Computed values

clean Si(001)-2×1, reaction C2H4(g) → C2H4* (addition to dangling bonds; one C atom bonds to each site) at the two atoms of one dimer (bare Ge and bare Ge), 2.36 nm² cell | transition-state theory on rev-vdW-DF2//r2SCAN+rVV10 (remark: r2SCAN+rVV10 missed its lab check on barriers) | log10 of the reaction rate per free site in s⁻¹ from the gas at 1 Torr and 400 °C: 3.9 | log10 of the reaction rate per free site in s⁻¹ from the gas at 1 Torr and 600 °C: 3.4 | log10 of the reaction rate per free site in s⁻¹ from the gas at 1 Torr and 800 °C: 3.2 | log10 of the reaction rate per free site in s⁻¹ from the gas at 1 Torr and 1000 °C: 3.0 | log₁₀ of the first-order rate constant for reaction from the adsorbed state, in s⁻¹, at 400 °C: 10.0 | log₁₀ of the first-order rate constant for reaction from the adsorbed state, in s⁻¹, at 600 °C: 10.5
beta-Ga2O3 (C2/m), interstitial H next to interstitial O, charge +1, at a 3-fold site of O, C1 symmetry, local vibrational mode: the 3rd highest of 4, mainly a stretch of O-O | PBEsol at r2SCAN's lattice (remark: its lab check passed, but had no case like this) | harmonic wavenumber for a supercell of 80 lattice sites with single-k-point sampling: 1029 cm⁻¹
GaN(10-10) slab with a single H adsorbed on every top-layer N and a single NH2 on every top-layer Ga, band of the wag of NH2 bonded to Ga (mixed with the rock of NH2 bonded to Ga; 6 modes per cell), cell covering 1.0 square nanometres | r2SCAN+rVV10 (remark: not checked against measurements) | IR intensity per cell with the field normal to the surface: 15 km/mol
Lu-Tl compound Lu5Tl3 (P6_3/mcm, No. 193), r2SCAN-optimized geometry | DFT-r2SCAN | product of bulk resistivity and electron mean free path for current along a, with constant mean free path: 29.3 ×10⁻¹⁶ Ω m² | ρ₀λ product along c (constant mean free path approximation): 28.1 ×10⁻¹⁶ Ω m² | product of bulk resistivity and electron mean free path ρ0λ (constant λ, conductivity averaged over directions): 28.8 ×10⁻¹⁶ Ω m²
the reaction SiH2I* → SiHI* + H* on Cu(111) | RPBE//rev-vdW-DF2 (remark: not checked against measurements) | reaction energy with each species adsorbed separately: 0.19 eV
gas-phase conversion of SiH2I2 to SiHClI2 via protonolysis by HCl with release of H2 | r2SCAN-D4//ωB97X-D3(BJ) (remark: the same calculation in ωB97M-V missed its lab check on activation energies) | activation enthalpy at 298 K relative to the separated reactants on the singlet surface: 134.3 kJ mol⁻¹
amorphous In-Ga-Zn-O (In:Ga:Zn = 3:1:2), O atom (bonded to 3 In and 1 Ga; 3.74 Å from the defect) at interstitial H (charge -1; as a hydroxyl; nearest metals In at 2.3 Å, In at 2.4 Å, In at 2.4 Å, In at 2.8 Å and In at 2.9 Å) | DFT-r2SCAN (remark: not checked against measurements; a learned potential made the glass; it may ionize in a larger cell; metals trap two of the electrons, and in HSE06 such forms are almost never as stable as charge +1; without the cell's charged background, about 0.2 eV higher per unit of positive charge; with the core hole its sign may differ) | initial-state O 1s core-level binding energy shift relative to the O average in the defect-free film: -0.09 eV | defect-induced initial-state shift in the O 1s binding energy of the same atom: -0.06 eV
SiCl4* dissociation to SiCl3* + Cl* over the hexagonal MoSi2(10-11) surface with Si termination | harmonic transition-state theory on optB88-vdW//rev-vdW-DF2 (remark: the same calculation in rev-vdW-DF2 missed its lab check on barriers) | log₁₀ of the forward rate constant kf (s⁻¹) at 200 °C: 3.3 | log₁₀ of the forward rate constant kf (s⁻¹) at 300 °C: 4.9 | log₁₀ of the forward rate constant kf (s⁻¹) at 400 °C: 6.0 | log10 of the reverse rate constant in s⁻¹ at 300 °C, per site at unit coverages: -1.5 | reactive sticking coefficient at 300 °C (log10): -6.5
Sc-doped polar orthorhombic ZrO2 (Pca2₁) with Sc on 6.25% of cation sites and charge-compensating vacancies on 1.56% of O sites, (111) thin film, 0% epitaxial strain, one Zr30Sc2O63 SQS supercell, lowest unconstrained path found for ferroelectric switching of 32 f.u. | HSE06 on r2SCAN+rVV10 geometries | theoretical band gap (at the transition state): 5.41 eV
amorphous InZnO_x (In/Zn = 1/1), O atom (bonded to 1 In and 2 Zn; 3.49 Å from the defect) at interstitial H (charge -1; as a hydroxyl; nearest metals Zn at 2.5 Å, Zn at 2.6 Å, Zn at 2.7 Å, In at 2.8 Å and Zn at 3.0 Å) | LAK on r2SCAN geometries (remark: such values missed their lab check; a learned potential made the glass; it may ionize in a larger cell; metals trap two of the electrons, and in HSE06 such forms are almost never as stable as charge +1; includes a lasting rearrangement of the glass) | ¹⁷O NMR quadrupolar coupling parameter C_Q: 5.19 MHz
hydrogenated amorphous silicon nitride (SiN:H) with 20% H (modelled as Si44N62H26), reaction Si-H + HF → Si-F + H2 of one molecule with one Si-H bond, mean over 3 typical bonds | rev-vdW-DF2 on r2SCAN+rVV10 geometries (remark: the same calculation in r2SCAN+rVV10 missed its lab check on reaction energies; the glass is a bond-switching model) | E(reacted glass) + E(gas-phase by-product) − E(pristine glass) − E(gas-phase reactant): -1.35 eV
amorphous In-Ga oxide (In:Ga = 1:5), O atom (bonded to 2 In and 1 Ga; 3.06 Å from the defect) at interstitial H (charge -1; as a hydroxyl; nearest metals Ga at 2.5 Å, In at 2.5 Å, Ga at 2.5 Å, Ga at 2.8 Å and In at 2.9 Å) | DFT-r2SCAN (remark: not checked against measurements; a learned potential made the glass; metals trap two of the electrons, and in HSE06 such forms are almost never as stable as charge +1; without the cell's charged background, about 0.2 eV higher per unit of positive charge; with the core hole its sign may differ) | initial-state O 1s core-level binding energy shift relative to the O average in the defect-free film: -0.21 eV | defect-induced initial-state shift in the O 1s binding energy of the same atom: -0.04 eV
a-InGaZnO4 at a low density of 4.75 g/cm³, In atom (bonded to 4 O and 1 H; to 4 O without the defect; 1.98 Å from the defect) at an O vacancy holding two H (charge +2; as one H on metal and a hydroxyl; the missing O was bonded to 2 In and 1 Ga; nearest metals Ga at 1.7 Å, In at 2.0 Å, In at 2.3 Å, In at 3.6 Å and Zn at 4.6 Å) | DFT-r2SCAN (remark: not checked against measurements; a learned potential made the glass; without the cell's charged background, about 0.2 eV higher per unit of positive charge; with the core hole its sign may differ) | initial-state In 1s core-level binding energy shift relative to the In average in the defect-free film: 0.81 eV | defect-induced initial-state shift in the In 1s binding energy of the same atom: 0.72 eV
interstitial Mo inside the layer in free-standing monolayer MoS2 (2H) under 2% biaxial tension | DFT-HSE06 (remark: not checked against measurements) | neutral-state formation energy with body-centred cubic molybdenum as the reference phase: 3.63 eV | E_f (q = 0, Mo-rich): 3.63 eV | E_f (q = 0, S-rich): 6.51 eV
gaseous GeCl2⁻, doublet, anion of: germanium dichloride | ωB97X-D3(BJ) | harm. freq. (mode 1/3, ascending): 127 cm⁻¹ | harm. freq. (mode 2/3, ascending): 288 cm⁻¹ | harm. freq. (mode 3/3, ascending): 321 cm⁻¹
Pt (Fm-3m, No. 225), self-supporting film (orientation (110), thickness 1.8 nm), 13 monolayers, 300 K, transport along [1-10], projected onto atomic spheres | DFT-PBEsol | layer-resolved ballistic conductance fraction (layer 1 from the top): 8.7 % | layer-resolved ballistic conductance fraction (layer 2 from the top): 8.1 % | layer-resolved ballistic conductance fraction (layer 3 from the top): 7.0 % | layer-resolved ballistic conductance fraction (layer 4 from the top): 7.4 % | layer-resolved ballistic conductance fraction (layer 5 from the top): 7.0 % | layer-resolved ballistic conductance fraction (layer 6 from the top): 7.8 %
single F-for-O substitution in an amorphous oxide with cation composition In:Ga:Zn = 1:2:1, original site bonds O–Ga 1.83 Å, O–In 2.06 Å, O–Zn 2.19 Å, EF = E_CBM, chemical potentials from ½F2 and ½O2 | DFT-r2SCAN (remark: a learned potential made the glass; not checked against measurements; one site in one model; may include the glass's own relaxation; in a larger cell the conduction band may take its electrons; includes a lasting rearrangement of the glass) | charged-state formation energy (q = -1): 0.24 eV
scission of a ring bond in cyclo[C(CC)CHCH(O)CHCH]*, yielding CHCHCH(O)CHCCC*, on Ru(10-11) | rev-vdW-DF2 (remark: not checked against measurements) | reaction energy with each species adsorbed separately: 0.40 eV
IrH(PF3)4 + O3 + H2 thermal ALD of Ir on an Ir(111) substrate, reactants dosed in the order listed, doses: 10 Pa for 2 s then 100 Pa for 10 s then 100 Pa for 10 s, with 5 s purges | a mean-field microkinetic model on RPBE//rev-vdW-DF2 (worse than guessing on published processes) (remark: this model missed its lab check; saturation is unsure, as dense layers rebuild the surface; etching; that may be false, as this functional puts deposition too far uphill; etching may be this functional's error) | net areal density of Ir atoms added per cycle at 100 °C: -1.5 atoms/nm² | net areal density of Ir atoms added per cycle at 200 °C: -5.8e+06 atoms/nm² | net areal density of Ir atoms added per cycle at 300 °C: -5.3e+06 atoms/nm² | net areal density of Ir atoms added per cycle at 400 °C: -4.9e+06 atoms/nm²
aqueous hydrolysis of the germanium model compound GeF3-GeH3 at the Ge-Ge bond, 3 additional explicit water molecules, pure water, associative mechanism | LC-ωPBE-D3(BJ)/SMD//B3LYP-D4 (remark: this method missed its lab check; no saddle was found, so a constrained structure stands in for it) | free energy of the Ge–O bond-forming transition state TS1 relative to the isolated reactants at 25 °C: 31.1 kJ mol⁻¹
amorphous In-Ga-Zn-O (In:Ga:Zn = 2:2:1), Zn atom (bonded to 5 O; 2.55 Å from the defect) at interstitial H (charge +1; as a hydroxyl; nearest metals Ga at 2.4 Å, Zn at 2.5 Å, Ga at 2.5 Å, Ga at 2.8 Å and In at 2.9 Å) | DFT-r2SCAN (remark: such values missed their lab check; a learned potential made the glass; includes a lasting rearrangement of the glass) | zinc-67 quadrupolar coupling C_Q: 15.1 MHz | quadrupolar asymmetry: 0.35
pseudomorphic rhenium on tantalum (100), 1 ML | r2SCAN+rVV10 | electronic work function (EWF): 4.14 eV | nearest-neighbour distance between first-layer atoms and substrate Ta atoms: 2.63 Å | QTAIM (Bader) charge per atom of the first layer: -0.95 e | top-layer spin magnetic moment per atom (Hirshfeld, absolute value): 0.00 μB | top-layer d-band centroid relative to the Fermi energy: -0.25 eV
titanium–platinum neutral-atom pair in isolation, lowest-energy state found, zero impact parameter, as a function of c.m. collision energy | scalar-relativistic ωB97M-V (remark: not checked against measurements; lacks spin-orbit coupling, which matters here) | classical turning point at 1 eV: 1.675 Å | classical turning point at 3 eV: 1.614 Å | classical turning point at 10 eV: 1.481 Å | classical turning point at 30 eV: 1.305 Å | classical turning point at 100 eV: 1.071 Å
otherwise chlorine-saturated 2×1 silicon (001) surface, band of the bend of SiH bonded to three Si (2 modes per cell) at the reacting site after the step H2Se(g) → SeH* + H* (at the two atoms of one dimer (bare Si and bare Si)), cell covering 2.4 square nanometres | DFT-PBEsol (remark: not checked against measurements; the product may have lower forms) | IR intensity per cell with the field normal to the surface: 0.0 km/mol